Computed values

[HSE06 on r2SCAN+rVV10 geometries] K/Ta co-doped perovskite CaTiO3 (2 K_Ca + 2 Ta_Ti per 8 f.u.), single special quasi-random cell, stress-free bulk, Cc (remark: not checked against measurements): theoretical band gap = 3.9 eV
[HSE06] monoclinic HfO2 [P21/c], Nb on Hf's site next to Si on Hf's site, charge 0, spin 1/2, about C1 symmetry, nucleus: Si with 4 O at 1.64 to 1.72 Å, part of the defect, 3.81 Å from the atom with the most spin: ∫(ρ↑ − ρ↓) dV over the atom's Voronoi cell = 0.001 electrons
[ωB97M-V/SMD//B3LYP-D4] aqueous Si-Cl scission on post-halogen-etch Si (SiH(SiH3)2-Cl cluster) with F⁻ as the attacking species, plus 3 explicit H2O, etchant conc. 1 M, proceeding associatively (remark: this method missed its lab check; rough, as its top isn't a saddle): gas-phase electronic component of the free-energy barrier at 25 °C = -57.6 kJ/mol, solvation contribution to the Gibbs free energy of activation (implicit solvent, 25 °C) = 26.8 kJ/mol, contribution of the zero-point energy change to the free energy of activation at 25 °C = 9.1 kJ/mol, finite-temperature enthalpy correction to the Gibbs free energy barrier (without ZPVE) at 25 °C = 1.8 kJ/mol, entropy correction (-TΔS) to the Gibbs activation energy at 25 °C = 51.2 kJ/mol
[RPBE//r2SCAN+rVV10] unpassivated Al(111) surface, reaction Ti(NMe2)3* → Ti(NMe2)2* + NMe2* (further dissociation; following Ti(NMe2)4 → Ti(NMe2)3* + NMe2*; the grafted Ti is bonded to three Al of the surface), A = 1.10 nm² per surface cell (remark: not checked against measurements; a structure isn't fully relaxed): reaction energy ΔE = 0.69 eV
[LAK with a full core hole on r2SCAN geometries] amorphous indium gallium zinc oxide with an atomic ratio of In:Ga:Zn = 2:1:2, O atom (of a hydroxyl; neighbours Zn at 1.99 Å (which has 4 O), Ga at 2.05 Å (6 O), Zn at 2.08 Å (5 O); H at 0.969 Å; 0.97 Å from the defect) at interstitial H (charge +1; as a hydroxyl; nearest metals Zn at 2.3 Å, Ga at 2.5 Å, Zn at 2.5 Å, In at 2.7 Å and Ga at 2.9 Å), 1 eV broadening, energies calibrated against the measured ZnO peak (remark: not checked against measurements; a learned potential made the glass): O K-edge XAS peak cross-section (1st of 3 peaks) = 1.10 Mb, O K-edge XANES peak height (absolute cross section, 2nd of 3 peaks) = 0.80 Mb, O K-edge XAS peak height (absolute cross section, 3rd of 3 peaks) = 0.50 Mb
[r2SCAN on r2SCAN+rVV10 geometries] bare β-Si3N4 (0001) surface, Ti atom (bonded to 4 N, and to N of the surface) of intact adsorbed Ti(NMe2)4, θ = 0.67 nm⁻² (remark: the surface is metastable, as it has a lower form; at best metastable, as a reacted form is lower; less sure, as electrons probably drifted into a level that the hole pulls down): QTAIM charge of Ti in the presence of the core hole, including the hole's charge = 1.67 e, ΔN_Bader of the adsorbate (core-hole state minus ground state, overestimates charge transfer) = 0.61
[HSE06] zinc-blende GaAs [F-43m], Au on Ga's site, charge +1, spin 3/2, about C3v symmetry, nucleus: As with 4 Ga at 2.45 to 2.46 Å, 6.19 Å from the atom with the most spin, mean of 6 alike (remark: the ground state is unsure; the isotropic part lacks core polarization; in a test radical the isotropic part was over 25% off the all-electron value): isotropic part of the ⁷⁵As hyperfine interaction = 4.11 MHz, ⁷⁵As anisotropic hyperfine constant b (A∥ = a + 2b) = 5.97 MHz
[ωB97M-V//ωB97X-D3(BJ)] gas-phase protolysis Cu(dmap)2 + (CH3)2NNH2 → Cu(CH3N(CH3)NH)(dmap) + Hdmap, Hdmap: 1-dimethylamino-2-propanol, dmap: 1-dimethylamino-2-propoxide: Eckart tunnelling correction κ for the highest-energy TS at 100 °C = 1, Eckart tunnelling correction κ for the highest-energy TS at 200 °C = 1, Eckart tunnelling correction κ for the highest-energy TS at 300 °C = 1, Eckart tunnelling correction κ for the highest-energy TS at 400 °C = 1
[r2SCAN] antipolar o-Hf0.5Zr0.5O2 (Pbca) with 6.25% of cation sites occupied by Sr and 12.5% by Ta, fully relaxed Hf13Zr13Ta4Sr2O64 supercell, one special quasi-random structure (remark: not checked against measurements): shortest lattice parameter of the pseudocubic cell = 5.042 angstrom, length of the middle pseudocubic axis = 5.098 angstrom, largest of the three pseudocubic cell lengths = 5.264 angstrom
[r2SCAN ΔSCF on r2SCAN+rVV10 geometries] clean (101) face of TiO2 in the anatase structure, surface O atom (bonded to 2 Ti, and to Hf of the adsorbate; level with the adsorbate-free surface's top heavy atom; one of 2 alike) beside intact adsorbed HfCl4, θ = 0.86 nm⁻² (remark: its lab check passed, but had no case like this): binding energy Eb of the oxygen 1s level with respect to the vacuum level of the surface without adsorbates (calibrated to one measured line) = 535.78 eV, O 1s binding energy shift relative to the substrate peak = 0.20 eV, O 1s BE shift from the substrate line (initial-state part only) = -0.04 eV, final-state contribution to the O 1s core-level shift relative to the substrate peak = 0.24 eV
[HSE06] ordered Hf0.5Zr0.5O2 [Pc, No. 7], Ta–Si complex (Ta_Hf–Si_Hf), chemically ordered alloy, most stable configuration at every charge state (remark: its two charges lie on unlike sites or axes; not checked against measurements): (+1/-1) level relative to the valence band maximum = 4.82 eV, dε(+1/-1)/dP, referenced to the VBM = 14 meV/GPa, pressure coefficient of EC − ε(+1/-1) = -3 meV/GPa
[r2SCAN] amorphous InGaZnO4 (cooled at 3 K/ps), Zn atom (bonded to 4 O; 3.40 Å from the defect) at an O vacancy with one H 2.1 Å away (charge -1; as H on metal; the missing O was bonded to 2 In, 1 Ga and 1 Zn; the metals nearest to the vacant site are In at 1.3 Å, In at 2.1 Å, Ga at 2.3 Å, Zn at 2.7 Å and Ga at 3.4 Å) (remark: such values missed their lab check; a learned potential made the glass; metals trap two of the electrons, and in HSE06 such forms are almost never as stable as charge +1): ⁶⁷Zn quadrupolar coupling constant C_Q = 21.9 MHz, η (EFG) = 0.65
[HSE06] wurtzite gallium nitride, vacancy–As complex (V_N–As_N), spin state with total moment 1 μB for defect charge 0 and 0 μB for defect charge -1: acceptor ionization energy (0/-1) = 2.79 eV, (0/-1) level's depth below the conduction band minimum = 0.43 eV
[HSE06] H interstitial near the interface of fully strained In0.5Ga0.5As on InP(001), depth 1.1 Å in InP from interface 1, P-bonded (1) at charge +1, In-bonded (2) at charge -1 (remark: one site in one model; one charge is only metastable; its depth differs with its charge; this method missed its lab check): defect transition level above the valence band of In0.5Ga0.5As for charge 0 → +1, without lattice relaxation after the transition = 0.38 eV, lattice relaxation energy following the vertical 0 → +1 transition = 0.72 eV, total mass-weighted displacement, +1/0 = 8.7 amu^½ Å
[r2SCAN] α-alumina [R-3c, No. 167], Ta interstitial, total spin moment of 0 μB in the +3 charge state and 1 μB in the +2 charge state, with a metastable structure in the +2 charge state (remark: one charge is never the lowest (negative U); it has rearranged away from the named sites; from an extrapolated curve; such barriers missed their lab check, and real ones can be far lower): Eb,n (classical, CC diagram, q = +3 before capture) = 0.45 eV
[r2SCAN+rVV10//rev-vdW-DF2] dissociation of adsorbed HCHO into CH2* and O* on Ru(0001) carrying 0.6 p-cymene per nm², 1.59 nm² cell, cymene: p-cymene (remark: the same calculation in rev-vdW-DF2 missed its lab check on clean surfaces' barriers): ETS − EIS, with the adsorbed reactant as initial state = 1.01 eV, reverse barrier referenced to the products adsorbed separately = 2.29 eV